First-principles data

According to HSE06 on r2SCAN geometries, an O atom (bonded to 3 In at 2.12 to 2.27 Å) in amorphous oxide of In and Zn in the atomic ratio 5:1 (defect-free quenched configuration #4) (remark: such values missed their lab check; a learned potential made the glass) has a C_Q (e²qQ/h) of ¹⁷O of 5.05 MHz. At the ωB97M-V//r2SCAN+rVV10 level, the reaction H2O(g) + C2H5* → OH* + C2H6(g) (exchange with a surface group; the molecule's H atom bonds to the surface group's C atom, and the rest of the molecule stays on the surface) at a surface In atom on otherwise H-terminated InN(0001) (θ_H = 0.75 ML, neighbouring In site occupied by H, cell area 1.30 nm²) (remark: not checked against measurements) shows an activation energy from the adsorbed state of 1.06 eV, a transition-state energy relative to the separated reactants of -0.12 eV and a reverse activation energy from the adsorbed products of 1.03 eV. At the hybrid DFT (HSE06) level, a nearest-neighbor Mg<sub>Al</sub>–Y<sub>Al</sub> pair in 2H-aluminum nitride (charge 0, spin 1/2, about Cs symmetry, nucleus: N with 3 Al at 1.84 to 1.86 Å and 1 Mg at 1.98 Å, 3.09 Å from the atom with the most spin, mean of 2 alike) shows a ¹⁴N Fermi contact hyperfine constant of 1.24 MHz, an axial part b of the ¹⁴N hyperfine interaction (A∥ = a<sub>iso</sub> + 2b) of 1.69 MHz, a ¹⁴N NQCC of -0.54 MHz, an asymmetry parameter of the electric-field-gradient (EFG) tensor of 0.30, a net unpaired spin inside the atomic Voronoi polyhedron of 0.029 electrons and a s-orbital spin population in the atom's PAW sphere of 0.001 electrons. According to r2SCAN on r2SCAN+rVV10 geometries, an F atom (bonded to N of the surface) of reacted F2 (split into F (on N) and F (on Hf)) on aminated monoclinic HfO<sub>2</sub>(001) (bridging NH<sub>2</sub>: 3.8 nm⁻², bridging OH: 3.8 nm⁻²) (surface coverage 0.95 nm⁻²) (remark: the surface is metastable, as it has a lower form; other products may be lower) has a net Bader charge of the fluorine atom in the ground state of -0.37 e. According to rev-vdW-DF2//r2SCAN+rVV10, the etch step (*Si)3CH + CH3(g) → (*Si)3C• + CH4(g) (CH3• taking H) on 4H-SiC(000-1), with one H on each top C atom (0.98 nm² cell) (remark: not checked against measurements; on the hexagonally stacked one of this polytype's two terraces) has an energy change on adsorption of the intact reactant (negative if bound) of -0.13 eV, an energy of reaction for infinitely separated reactants and products of -0.37 eV, a reaction energy before product desorption (relative to isolated reactants) of -0.52 eV and an energy required to desorb the volatile reaction product of 0.15 eV. According to HSE06 ΔSCF on r2SCAN+rVV10 geometries, a Cl atom (bonded to O of the surface) of reacted Cl2 (split into Cl (on O) and Cl (on Ga)) on pristine β-Ga<sub>2</sub>O<sub>3</sub>(010) (surface coverage 0.73 nm⁻²) (remark: not checked against measurements; the surface is metastable, as it has a lower form; other products may be lower; less sure, as electrons probably drifted into a level that the hole pulls down) has a ΔBE(Cl 2p3/2) vs. Cl bonded to Cl in Cl<sub>2</sub>(g) of -0.39 eV. According to PBE0-D3(BJ)//ωB97X-D3(BJ), the gas-phase dissociative electron attachment e⁻ + Cr(CO)5(CNMe) → Cr(CO)5⁻ + CNMe (CNMe: methyl isocyanide) (remark: not checked against measurements) has a thermochemical onset at 0 K of -0.17 eV. According to hybrid DFT (HSE06), a vanadium substitutional on Si in β-silicon nitride [P6<sub>3</sub>/m] (charge 0, spin 1/2, about Cs symmetry, nucleus: Si with 4 N at 1.71 to 1.74 Å, 3.01 Å from the atom with the most spin) (remark: the isotropic part lacks core polarization) has a ²⁹Si isotropic hyperfine coupling constant of -24.4 MHz and an anisotropic ²⁹Si hyperfine constant b (A∥ = a + 2b) of -1.60 MHz.